DFT results

GeO$_{4}$V in I$\bar{4}$, -3% axial strain in the [001] direction by DFT-r2SCAN => softest optical mode frequency at q = 0 (negative if unstable) 134.0 cm^-1
Al$_{3}$PtY$_{2}$ in R$\bar{3}$m by MACE-MPA-0 (machine-learned potential) => softest optical mode frequency at q = 0 (negative if unstable) 84.97 cm^-1
Ga4NPAs2 in Pm by DFT-r2SCAN (remark: doubtful) => softest optical mode frequency at q = 0 (negative if unstable) 70.79 cm^-1
Cl$_{2}$Cs in C2/m by BEEF-vdW => softest optical mode frequency at q = 0 (negative if unstable) 22.39 cm^-1
CuP$_{3}$Si$_{2}$ in Imm2, external pressure of 12 GPa by DFT-r2SCAN => softest optical mode frequency at q = 0 (negative if unstable) 71.12 cm^-1, directionally averaged lattice thermal conductivity κ$_{L}$ at room temperature 34.58 W/(m·K), lattice thermal conductivity (κ$_{xx}$ + κ$_{yy}$ + κ$_{zz}$)/3 at room temperature with one isotope per element 35.24 W/(m·K)
Sb2SSeTe in P21/m, +2% biaxial strain in the (010) plane by MACE-MPA-0+D3(BJ) (machine-learned potential) => softest optical mode frequency at q = 0 (negative if unstable) 50.06 cm^-1
AuF$_{4}$Rh in Cmmm, using the AgRhF$_{4}$ cell parameters by rVV10 => softest optical mode frequency at q = 0 (negative if unstable) -87.79 cm^-1
C$_{3}$GeSn$_{2}$ in P3m1 by DFT-r2SCAN => softest optical mode frequency at q = 0 (negative if unstable) 62.34 cm^-1, mean electronic dielectric constant ε$_{∞}$ 8.839, directionally averaged long-wavelength refractive index 2.973
La2Ge2S in R-3m by DFT-HSE06 => softest optical mode frequency at q = 0 (negative if unstable) 89.20 cm^-1
HgIn$_{4}$SSb$_{4}$ in R3m, +2% axial strain in the [1$\bar{1}$00] direction by DFT-r2SCAN => softest optical mode frequency at q = 0 (negative if unstable) 10.12 cm^-1
ordered Hg$_{0.5}$Zn$_{0.5}$Te in I$\bar{4}$2d by DFT-PBEsol => softest optical mode frequency at q = 0 (negative if unstable) 27.84 cm^-1, directionally averaged lattice thermal conductivity κ$_{L}$ at room temperature 2.021 W/(m·K), lattice thermal conductivity perpendicular to the c axis at room temperature 1.996 W/(m·K), lattice thermal conductivity (κ$_{xx}$ + κ$_{yy}$ + κ$_{zz}$)/3 at room temperature with one isotope per element 2.032 W/(m·K)
TiAgF6 in P-1, +1.5% biaxial strain in the (001) plane, other dimensions held by DFT-PBEsol => softest optical mode frequency at q = 0 (negative if unstable) 63.44 cm^-1